First-principles data

r²SCAN+rVV10 run on monoclinic CrFe3C2O4F12 in Cm, monoclinic, (112) face (remark: may be polar) finished: E_surf = 0.66 J/m²
r²SCAN+U run on rhombohedral Ni4MgO8 in R-3m, rhombohedral finished: cell volume per atom = 10.4 A^3/atom
r²SCAN run on cubic ScSi in Fm-3m, cubic finished: magnetization M = 0.00 μB per atom
r²SCAN run on CaMg3Nb5 in P3m1 finished: magnetization M = 0.19 μB per atom
r²SCAN+U run on triclinic Ti2Si2O7 in P-1, triclinic finished: maximum local magnetic moment = 0.71 Bohr magnetons, μ0M = 0.00 T, energy change from FM to the most stable non-FM ordering = -3 meV per magnetic atom
r²SCAN+rVV10 run on triclinic B2TeS2 in P1, triclinic finished: ρ = 3.75 g/cm3, energy relative to the most stable decomposition products = 21 meV per atom, atomization energy per atom = 4.62 eV atom⁻¹
GGA-PBEsol run on orthorhombic MnYB2 in Pnma, orthorhombic finished: rigidity modulus = 132 GPa, Young's modulus E = 319 GPa
r²SCAN run on monoclinic ZnAuTi2Sb3 in Cm, monoclinic finished: magnetization M = 0.00 μB per atom
r²SCAN+U run on monoclinic VMnF7 in C2/m, monoclinic finished: bulk elastic modulus = 27 GPa
r²SCAN run on hexagonal Fe3VScLu in P63mc, hexagonal, (10-11) face finished: E_surf = 1.97 J/m²
r²SCAN run on tetragonal Sn2PdCo2 in I4/mmm, tetragonal finished: magnetization M = 0.67 μB per atom
DD-r²SCANH with spin-orbit coupling run on VAsO5 in P1 finished: Eg^dir − Eg (DD-r2SCANH) = 0.06 eV
r²SCAN run on monoclinic Pt2SiAs in P21/m, monoclinic finished: ρ = 11.95 g/cm3, energy relative to the most stable decomposition products = 163 meV per atom, atomization energy per atom = 5.25 eV atom⁻¹, N(EF) = 0.37 per eV per atom
r²SCAN run on HfZnSi2 in P42/mmc finished: cell volume per atom = 15.5 A^3/atom
GGA-PBEsol run on tetragonal Ga2Mn5 in I4/mmm, tetragonal finished: bulk elastic modulus = 174 GPa
r²SCAN run on orthorhombic VFeO3 in Pna21, orthorhombic finished: enthalpy of formation = -2.16 eV atom⁻¹